First-principles data

Formula, System, Functional, Remark, "Energy gained on binding H from an interstitial site 6.5 Å deep in the Si (positive if bound), with EF at the Si valence-band maximum [eV]", Energy required to move the bound H to an interstitial site 6.5 Å into the Si when the Fermi level lies at mid-gap of Si [eV], Energy released on capture of an interstitial H atom from 6.5 Å inside the Si (EC − EF = 0 in Si) [eV]
(Si2O)≡Si• + H near the interface of Hf0.5Zr0.5O2/SiO2 on Si(001), "d = 0.6 Å into Si, interface 1: upper Si(001)/SiO2", HSE06, one site in one model; a lower structure may be missing; this method missed its lab check, 1.67, 2.65, 2.48